At the r2SCAN with spin-orbit coupling, by independent particles and with the shift to HSE06's gap, at 589 nm level, cubic BaF₂ (Fm-3m, cubic) (r²SCAN-relaxed geometry) shows a refractive index of 1.51 and a birefringence of 0.000. As measured, it has a refractive index of 1.46 (infrared optical material).